According to r2SCAN+rVV10, trigonal Mg2YSb2 (No. 164) has a volume per atom of 26.8 Å³ per atom.

According to r2SCAN, Sn-119 Mossbauer data on orthorhombic SnZn5Y6 (No. 71) has a Sn Mössbauer isomer shift with respect to CaSnO3 or SnO2 of 1.85 mm/s, a Mössbauer quadrupole splitting of tin of -0.07 mm/s, a Vzz(Sn) of 0.85 ×10²¹ V/m² and a ηQ(Sn) of 0.49.